Calculated properties

We ran RPBE on migration of the Nb_Ta–V_Ta pair in tantalum metal (Ta) (Im-3m) (path: the lowest for long-range travel) and found that its diffusion barrier is 0.71 eV.

We ran rev-vdW-DF2 on the formation of BH* and hfac* from BHOC(CF3)(CHC(CF3)(O))* on the (100) facet of Rh (hfac: hexafluoroacetylacetonate) (remark: not checked against measurements) and found that its ΔEr (each adsorbed species calculated separately) is -0.28 eV.

We ran PBEsol on C in place of Si at the coincidence-lattice heterointerface of C54 TiSi2(001) and Ta-terminated WC-type TaN(0001) (solute density one per 1.38 nm², 7:19 coincidence cell, 4.2° rotation, TaN strained by -1.2% and -1.8%, cell setting with a shortest and c longest) (remark: the same calculation in r2SCAN missed its lab check; an idealized interface, with no sites tried inside the TaN; a lower, rearranged form on a fracture surface isn't counted; may depend strongly on the coverage; the conductor would break within itself first) and found that its Rice-Wang change in cleavage work per impurity atom (negative when embrittling), impurity left on the TaN side of the cleaved interface is -0.29 eV.

When gaseous ZrPhCl3 (name: trichloro(phenyl)zirconium) is calculated with G0W0@ωB97X-D3(BJ)//ωB97X-D3(BJ) (remark: not checked against measurements), the ionisation energy of occupied level 1, counted from the highest, degenerate levels grouped is 9.6 eV, the ionisation energy of occupied level 2, counted from the highest, degenerate levels grouped is 10.3 eV, the ionisation energy of occupied level 3, counted from the highest, degenerate levels grouped is 11.8 eV, the ionisation energy of occupied level 4, counted from the highest, degenerate levels grouped is 12.0 eV, the ionisation energy of occupied level 5, counted from the highest, degenerate levels grouped is 12.5 eV and the ionisation energy of occupied level 6, counted from the highest, degenerate levels grouped is 12.5 eV.

When an O atom (bonded to 2 In and 2 Zn; 3.08 Å from the defect) at an O vacancy holding one H (charge +1; as H on metal; the missing O was bonded to 1 Ga and 2 Zn; nearest metals Ga at 1.8 Å, Zn at 2.1 Å, Zn at 2.8 Å, Zn at 3.2 Å and Zn at 3.3 Å) in amorphous In-Ga-Zn oxide (In:Ga:Zn = 1:1:4) is calculated with r2SCAN (remark: not checked against measurements; a learned potential made the glass; without the cell's charged background, about 0.2 eV higher per unit of positive charge; with the core hole its sign may differ), the O 1s binding energy shift without final-state effects, relative to the O average in the defect-free film is 0.16 eV and the initial-state contribution to the O 1s binding energy shift, referenced to the same atom with no defect present is 0.11 eV.

We ran HSE06 on silicon-site hafnium neighboring the sodium interstitial in α-quartz silicon dioxide (P3221) (M_tot = 0 μ_B at q = +1, M_tot = 1 μ_B at q = 0) (remark: one charge is never the lowest (negative U); from an extrapolated curve; such values missed their lab check) and found that its Franck–Condon shift dFC in charge state 0, from the geometry of charge state +1 is 1.58 eV and its S (q = 0, from the q = +1 geometry) is 51.

When the 21 Ga atoms in a-InGaZnO (In:Ga:Zn = 1:3:6) (melt-quench model no. 8, without defects) is calculated with r2SCAN (remark: not checked against measurements; a learned potential made the glass), the width (standard deviation) of the distribution of initial-state 1s shifts over gallium atoms is 0.28 eV, the initial-state min(EB) − ⟨EB⟩ for Ga 1s is -0.53 eV and the largest upward shift of the Ga 1s core-level binding energy from its site-averaged value (initial-state model) is 0.66 eV.

We ran r2SCAN ΔSCF on r2SCAN+rVV10 geometries on a C atom (bonded to 3 H and C; one of 4 alike) of intact adsorbed Hf(OEt)4 on bare Ru(0001) surface (adsorbed at an areal density of 0.63/nm²) (remark: its lab check passed, but had no case like this) and found that its C 1s binding energy (referenced to the Fermi level, calibrated to one measured line) is 284.38 eV.

When silicon-site iron in 3C-carborundum (M_tot = 2 μ_B at q = +2, M_tot = 1 μ_B at q = +1) is calculated with r2SCAN (remark: the spin is unsure; one charge would lose its carrier to a band), the mass-weighted atomic displacement between the relaxed +2 and +1 charge states is 0.41 amu^½ Å and the largest single-atom relaxation between charge states +2 and +1 is 0.02 angstrom.

When a surface As atom (bonded to 3 Ga, and to Si of the adsorbate; 0.4 Å below the adsorbate-free surface's top heavy atom) beside reacted SiHCl3 (split into Cl2HSi (on As) and Cl (on Ga)) on clean GaAs(110) surface (adsorbed at an areal density of 0.74/nm²) is calculated with PBEsol ΔSCF on r2SCAN+rVV10 geometries (remark: its lab check passed, but had no case like this; its calibration, in a metal, may not carry over; other products may be lower), the As 3d5/2 core-level binding energy (CLBE, from the surface's pre-adsorption vacuum level, aligned to one measured peak) is 46.22 eV.

We ran DD-RSH-CAM on zinc-site lanthanum in ordered ZnSe0.25S0.75 (P-43m) (atomically ordered alloy) and found that its shortest La–S bond length, q = +1 is 2.69 angstrom, its off-center distance of the La dopant, charge state +1 is 0.40 angstrom, its shortest La–S bond length, q = -1 is 2.67 angstrom and its off-center distance of the La dopant, charge state -1 is 0.26 angstrom.

When a Zn atom (bonded to 4 O at 1.88 to 2.12 Å) in a-InGaZnO (In:Ga:Zn = 3:2:1) (melt-quench model no. 6, without defects) is calculated with HSE06 on r2SCAN geometries (remark: such values missed their lab check; a learned potential made the glass), the nuclear quadrupole coupling constant C_Q of ⁶⁷Zn is 30.4 MHz.